Computed values

Task: estimate the r²SCAN result for the 119Sn Mössbauer resonance in Y2Pd3CuSn4 (space group P-4m2).
Answer: mean isomer shift δ with respect to CaSnO3 or SnO2 1.65 mm/s

Q: What does r²SCAN give for KPuMo2O8 (space group P-3m1)?
A: The energy separation to the next valence band of the same spin is 0.12 eV.

Q: What does r2SCAN+U give for KVP2O7 (space group P2_1/c)?
A: The C44 is 27.8 GPa, the C55 is 33.4 GPa, the C66 is 68.7 GPa, the C15 is 1.3 GPa, the C25 is 6.5 GPa and the C35 is -6.0 GPa.

Task: estimate the r²SCAN result for V5Re4 (space group I4/mmm).
Answer: V 3d electron count per atom (filled states) 3.9, mean energy of the filled vanadium 3d states measured from the Fermi level -2.13 eV, Re 5d electron count per atom (filled states) 6.0 and mean energy of the filled rhenium 5d states measured from the Fermi level -3.33 eV